Crystal  Symmetry  System  Method  Remark  Formation energy [eV per atom]
NbTiC  P-3m1  superlattice with a 4 + 4 repeat  HSE06 hybrid DFT  -  -0.70
ScGaInAlN4  Pm  1 + 1 superlattice  PET-OMAD-S+D3(BJ) (machine-learned potential)  -  -0.99
Cu2NaKSe2  P-3m1  -  r2SCAN meta-GGA  -  -0.78
ZrNbGa  P4/nmm  -  DFT-LDA  doubtful: it includes the strain energy of another functional's geometry  -0.46
V2Pd  P4/nmm  -  revTPSS  -  -0.19
Sr2SiGeO6  P4/mmm  1 + 1 superlattice  BEEF-vdW  -  -2.49
Zn3CuTi2  R-3m  -  DFT-LDA  doubtful: it includes the strain energy of another functional's geometry  -0.17
InSb2Se  -  nanosheet  r²SCAN+D3(BJ)  -  -0.14